We ran r²SCAN on Ba3AlN3 (space group P6_3/m, no. 176) and found that its electron DOS effective mass is 0.32 m_0, its N_C (300 K) is 4.5e+18 cm⁻³, its gap to the next-higher conduction band is 1.45 eV, its hole mass is 1.7 m_0, its density of states effective mass of holes is 5.3 m_0 and its effective density of states at the valence band edge at 300 K is 3.1e+20 cm⁻³.
When Ba2ScInTe5 (space group Cmc2_1, no. 36) is calculated with r2SCAN+rVV10, the electron DOS effective mass is 0.66 m_0, the N_C (300 K) is 1.4e+19 cm⁻³, the gap to the next-higher conduction band is 0.10 eV, the hole mass is 1.0 m_0, the density of states effective mass of holes is 1.2 m_0 and the effective density of states at the valence band edge at 300 K is 3.3e+19 cm⁻³.
When Tl3AcAs2O6 (space group P-3m1) is calculated with r²SCAN, the electron DOS effective mass is 12 m_0, the N_C (300 K) is 9.8e+20 cm⁻³, the gap to the next-higher conduction band is 0.00 eV, the hole mass is 1.2 m_0, the density of states effective mass of holes is 3.4 m_0 and the effective density of states at the valence band edge at 300 K is 1.6e+20 cm⁻³.
We ran r2SCAN+U on Na2LiNiCl6 (space group P1, no. 1) and found that its electron DOS effective mass is 8.5 m_0, its N_C (300 K) is 6.3e+20 cm⁻³, its energy separation to the opposite-spin conduction band minimum is 1.90 eV, its hole mass is 2.8 m_0, its density of states effective mass of holes is 2.9 m_0 and its effective density of states at the valence band edge at 300 K is 1.3e+20 cm⁻³.
When KAgCl2 (potassium dichloroargentate(I)) (space group Cmcm, no. 63) is calculated with r2SCAN+rVV10, the electron DOS effective mass is 0.43 m_0, the N_C (300 K) is 7.1e+18 cm⁻³, the gap to the next-higher conduction band is 2.12 eV, the hole mass is 1.5 m_0, the density of states effective mass of holes is 2.0 m_0 and the effective density of states at the valence band edge at 300 K is 7.1e+19 cm⁻³.
When PmP3O9 (space group Cc, no. 9) is calculated with r²SCAN, the electron DOS effective mass is 0.56 m_0, the N_C (300 K) is 1.1e+19 cm⁻³, the gap to the next-higher conduction band is 0.50 eV, the hole mass is 8.9 m_0, the density of states effective mass of holes is 11 m_0 and the effective density of states at the valence band edge at 300 K is 9.3e+20 cm⁻³.
We ran r²SCAN on InGa2N3 (space group Cmc2_1, no. 36) and found that its electron DOS effective mass is 0.14 m_0, its N_C (300 K) is 1.3e+18 cm⁻³, its gap to the next-higher conduction band is 2.58 eV, its hole mass is 1.5 m_0, its density of states effective mass of holes is 2.3 m_0 and its effective density of states at the valence band edge at 300 K is 8.9e+19 cm⁻³.
When AlTiTaO6 (space group P4_2nm, no. 102) is calculated with r²SCAN, the electron DOS effective mass is 1.7 m_0, the N_C (300 K) is 5.8e+19 cm⁻³, the gap to the next-higher conduction band is 0.23 eV, the hole mass is 1.8 m_0, the density of states effective mass of holes is 1.9 m_0 and the effective density of states at the valence band edge at 300 K is 6.5e+19 cm⁻³.
We ran r²SCAN on Ti2GeO6 (space group Ibam) and found that its electron DOS effective mass is 2.8 m_0, its N_C (300 K) is 1.2e+20 cm⁻³, its gap to the next-higher conduction band is 0.00 eV, its hole mass is 5.6 m_0, its density of states effective mass of holes is 8.8 m_0 and its effective density of states at the valence band edge at 300 K is 6.5e+20 cm⁻³.
When AcMoO4Br (space group C2/m) is calculated with r²SCAN, the electron DOS effective mass is 2.3 m_0, the N_C (300 K) is 8.7e+19 cm⁻³, the gap to the next-higher conduction band is 0.14 eV, the hole mass is 1.4 m_0, the density of states effective mass of holes is 9.1 m_0 and the effective density of states at the valence band edge at 300 K is 6.9e+20 cm⁻³.
We ran r2SCAN+U on Mg2CrNb2O8 (space group C2/c, no. 15) and found that its electron DOS effective mass is 8.2 m_0, its N_C (300 K) is 5.9e+20 cm⁻³, its gap to the next-higher conduction band in the same spin channel is 0.22 eV, its hole mass is 15 m_0, its density of states effective mass of holes is 9.0 m_0 and its effective density of states at the valence band edge at 300 K is 6.7e+20 cm⁻³.
We ran r2SCAN+U on Mn2(BO3)F (space group Pnma, no. 62) and found that its electron DOS effective mass is 0.47 m_0, its N_C (300 K) is 8.1e+18 cm⁻³, its gap to the next-higher conduction band in the same spin channel is 1.20 eV, its hole mass is 2.7 m_0, its density of states effective mass of holes is 6.0 m_0 and its effective density of states at the valence band edge at 300 K is 3.7e+20 cm⁻³.